Calculated properties

Cu7AuGa8O16 (C2/m) by r2SCANh → net magnetic moment 0.0 μB/atom
Re2O5(SO4)2 (Pba2) by r2SCAN+rVV10 → bulk modulus 23 GPa